At the SevenNet-l3i5 (machine-learned potential) level, the KAg2SbTe4 (100) surface (I-42m, tetragonal) (7.3 Å thick) shows a surface energy σ of 0.08 J m-2.
According to CHGNet 0.3.0 (machine-learned potential), the w-aluminum nitride (11-20) surface (6.2 Å thick) has a surface energy σ of 1.68 J m-2.
According to CHGNet 0.3.0 (machine-learned potential), the TlSbPBr (11-20) surface (R3m, rhombohedral) (4.0 Å thick) has a surface energy σ of 0.13 J m-2.
At the GGA-PBE level, the (001) surface of BaSn (Cmcm) (9.5 Å film) shows a surface energy σ of 0.51 J m-2.
At the GGA-PBE level, the chromium tantalate (010) surface (Cmmm, orthorhombic) (6.6 Å thick) (remark: doubtful: it includes the strain energy of another functional's geometry) shows a surface energy σ of 0.52 J m-2.
According to PET-MAD-S 1.6 (machine-learned potential), the TaNbC2 (11-20) surface (R-3m, rhombohedral) (6.3 Å thick) has a surface energy σ of 3.42 J m-2.
At the EAM (force field) level, the Fe2CoNi (001) surface (Cmcm, orthorhombic) (6.2 Å thick) shows a surface energy σ of 1.67 J m-2.
According to GGA-PBE, the iron palladium (11-20) surface (P-6m2, hexagonal) (6.8 Å thick) has a surface energy σ of 1.57 J m-2.
At the LDA level, the Sr3Ca2O5 (010) surface (C2/m, monoclinic) (3.5 Å thick) shows a surface energy σ of 1.15 J m-2.
According to GGA-PBEsol, the titanium dioxide (10-11) surface (P3_121, trigonal) (7.8 Å thick) (remark: doubtful: it includes the strain energy of another functional's geometry) has a surface energy σ of 0.29 J m-2. In the lab, TiO2 (rutile, P42/mnm) shows a mean surface energy of 2.2 J/m² (calorimetry).
At the SevenNet-l3i5 (machine-learned potential) level, the Ti2PBr (11-20) surface (P-6m2, hexagonal) (8.4 Å thick) shows a surface energy σ of 0.88 J m-2.
At the PET-OMat-S (machine-learned potential) level, the CoFe (010) surface (Cmmm, orthorhombic) (10.1 Å thick) shows a surface energy σ of 2.30 J m-2.
According to MACE-MPA-0 (machine-learned potential), the Zr2Au (101) surface (I4/mmm, tetragonal) (12.6 Å thick) has a surface energy σ of 1.71 J m-2.
At the PET-OMat-S (machine-learned potential) level, the VWSi4 (100) surface (Cmmm, orthorhombic) (11.2 Å thick) shows a surface energy σ of 2.04 J m-2.
At the revPBE+D3(BJ) level, the wurtzite cadmium telluride (11-20) surface (P6_3mc, hexagonal) (6.9 Å thick) (remark: doubtful: it includes the strain energy of another functional's geometry) shows a surface energy σ of 0.42 J m-2.
According to Tersoff (force field), the C2Si (11-20) surface (P3m1, trigonal) (8.8 Å thick) has a surface energy σ of 1.28 J m-2.
At the RPBE level, the IrNiSi2 (110) surface (Pmm2, orthorhombic) (4.5 Å thick) (remark: doubtful: it includes the strain energy of another functional's geometry) shows a surface energy σ of 1.11 J m-2.
According to PET-OMat-S (machine-learned potential), the AuNiSb2 (11-20) surface (P-3m1, trigonal) (6.3 Å thick) has a surface energy σ of 0.66 J m-2.
At the GGA-PBEsol level, the MnCoAl2 (110) surface (P4/mmm, tetragonal) (5.9 Å thick) shows a surface energy σ of 2.34 J m-2.
According to GGA-PBEsol, the Mg2ZnO3 (10-10) surface (P-3m1, trigonal) (10.4 Å thick) has a surface energy σ of 2.66 J m-2.
At the GGA-PBEsol level, the (11-20) surface of PbSnSeTe (R3m) (4.5 Å film) (remark: doubtful: it includes the strain energy of another functional's geometry) shows a surface energy σ of 0.25 J m-2.
According to r2SCAN+D4, the (0001) surface of alpha-quartz SiO2 (P3221) (11.0 Å film) (remark: doubtful: it includes the strain energy of another functional's geometry) has a surface energy σ of 2.58 J m-2. Experiment gives SiO2 (quartz, P3121) a mean surface energy of 0.78 J/m² (powder).
According to EAM (force field), the (010) surface of CoAg2Cu (C2/m) (6.7 Å film) has a surface energy σ of 1.30 J m-2.
According to revPBE, the CoNiGeSi (100) surface (P2_1, monoclinic) (4.5 Å thick) (remark: doubtful: it includes the strain energy of another functional's geometry) has a surface energy σ of 0.88 J m-2.
According to GGA-PBEsol, the (010) surface of W5Mo (Cmmm) (4.5 Å film) (remark: doubtful: it includes the strain energy of another functional's geometry) has a surface energy σ of 3.38 J m-2.
At the GGA-PBEsol level, the CuPt-ordered Ga2PAs (11-20) surface (5.9 Å thick) shows a surface energy σ of 0.81 J m-2.
At the r2SCAN+rVV10 level, the chalcopyrite BeSnAs2 (110) surface (15.8 Å thick) (remark: doubtful: it includes the strain energy of another functional's geometry) shows a surface energy σ of 0.99 J m-2.
At the GGA-PBE level, the Sc2InAlN4 (010) surface (C2/m, monoclinic) (4.8 Å thick) shows a surface energy σ of 2.22 J m-2.
At the EAM (force field) level, the Cu4Al (10-11) surface (R-3m, rhombohedral) (9.2 Å thick) shows a surface energy σ of 1.35 J m-2.
According to SevenNet-l3i5 (machine-learned potential), the (100) surface of Sc3In2GaN6 (C2/m) (14.5 Å film) has a surface energy σ of 1.49 J m-2.
At the vdW-DF-C09 level, the rock-salt manganese(II) oxide (001) surface (Fm-3m, cubic) (13.0 Å thick) (remark: not the ground state; doubtful: it includes the strain energy of another functional's geometry) shows a surface energy σ of 1.02 J m-2.
According to GGA-PBE, the WHfO4 (100) surface (Pmn2_1, orthorhombic) (9.1 Å thick) has a surface energy σ of 0.94 J m-2.